DFT results

GGA-PBE run on Na2MgC2O6 in R-3, at 2.5 GPa finished: lowest zone-center optical phonon frequency (negative if imaginary) = 104.1 cm-1, mean high-frequency relative permittivity = 2.497, orientationally averaged refractive index in the long-wavelength limit = 1.580, birefringence (ne − no) = -0.166; vs measured: Na2MgC2O6 (eitelite, R-3) at ambient pressure: refractive index = 1.4502 (at 589 nm, along c)